Computed values

Within r2SCAN on HSE06 geometries, Nb on Zr's site next to Sc on Zr's site in monoclinic ZrO2 [P21/c] (charge +1, spin 1/2, about C1 symmetry, nucleus: Nb with 7 O at 1.87 to 2.32 Å, part of the defect, 4.27 Å from the atom with the most spin) (remark: not checked against measurements; a lower, rearranged state exists) is found to have a ⁹³Nb quadrupole coupling constant e²Qq/h of -58.9 MHz.
Within PBEsol on HSE06 geometries, a pair made of indium at the hafnium position and niobium at the hafnium position (In_{Hf}–Nb_{Hf}) in monoclinic hafnium dioxide [P2_1/c, No. 14] (charge -1, spin 1/2, about C1 symmetry, nucleus: Nb with 7 O at 1.94 to 2.27 Å, part of the defect and with the most spin) (remark: not checked against measurements) is found to have a ⁹³Nb quadrupole coupling constant e²Qq/h of 105 MHz.